compound	symmetry	system	method	remark	defect formation energy [eV]
CaCu₂Al	P6₃/mmc	neutral copper vacancy defect (VCu), relative to the pure elements, supercell of 32 atoms	r2SCAN+D4	-	1.0
Pd3Te8	R-3	neutral Pd-on-Te antisite (4-fold site), 33-atom cell, Pd-rich	HSE06	doubtful: it includes the strain energy of another functional's geometry	-0.3
La₂Pt₃IrSn₄	C222	neutral lanthanum vacancy defect (VLa), relative to the pure elements, supercell of 30 atoms	MACE-MPA-0 (machine-learned potential)	-	3.8
In₃GaTeS₃	Pm	neutral antisite sulfur on the tellurium sublattice (STe), relative to the pure elements, supercell of 32 atoms	r2SCAN	-	-0.9
SrZn	Pnma	neutral carbon interstitial (Cᵢ), 32-atom host supercell, Sr-rich regime	PBEsol	-	1.6
Nb2CrPt9	P4/mmm	neutral Cr-on-Pt antisite (site 2 of 4), 24-atom cell, from the pure elements	MS0	doubtful: it includes the strain energy of another functional's geometry	0.9
CrAsSe	Pca2₁	neutral arsenic self-interstitial (Asᵢ), relative to the pure elements, supercell of 24 atoms	AM05	doubtful: it includes the strain energy of another functional's geometry	2.2
IrPdZnSn	I-4m2	neutral Ir vacancy, 32-atom cell, from the pure elements	r2SCAN	-	0.7
Ba₂Al	I4/mmm	neutral aluminum vacancy defect (VAl), 27-atom host supercell, Al-rich regime	r2SCAN+SOC	doubtful	0.4
ZrTi₂N₃	P3̄m1	neutral hydrogen interstitial (Hᵢ), relative to the pure elements, supercell of 48 atoms	PBEsol	-	1.7
Ga₂TaSbO₈	Cmmm	neutral oxygen vacancy defect (VO) (next to 1 Ga, 1 Sb and 1 Ta), relative to the pure elements, supercell of 24 atoms	MACE-MPA-0 (machine-learned potential)	-	3.5
ScBiSb2Se6	-	neutral Sb vacancy (6-fold site) in a sheet, 20-atom cell, from the pure elements	r2SCAN	-	2.5